First-principles data

With PET-OMAD-S (machine-learned potential), we obtain for Ca2AgSi (#225) a volume of 22.8 Å³/atom.